Simulation summary

gaseous Y(thd)3(bipy), from the crystal with space group P-1, 2 formula units per primitive cell, hypothetical packing copied from the Dy analogue / r2SCAN on an unrelaxed geometry taken from a crystal / energy difference E(S = 1) minus E(S = 0): 276 kJ mol⁻¹